Within DFT (LDA), Sr6NiPt (space group P312) (remark: doubtful: it includes the strain energy of another functional's geometry) is found to have an energy of mixing from Sr3Pt and Sr3Ni in the P6322 structure of 0.825 meV/atom.